First-principles data

Compound; Symmetry; Theory; Mean interband ε2 from 800 to 2500 nm
B4IrMg; No. 55; DFT (r2SCAN); 7.9
Ga7SnSr2; No. 115; DFT (r2SCAN); 25
CCa2Ge2Ir2; No. 12; DFT (r2SCAN); 22
GaPt4Sc2Si; No. 38; DFT (r2SCAN); 16
C2ReSm2; No. 62; DFT (r2SCAN); 22
Hf5P2Te4; No. 166; r2SCAN+rVV10; 29
Cu3Hf2Pt; No. 99; DFT (r2SCAN); 21
Fe3Pd; No. 123; DFT (r2SCAN); 34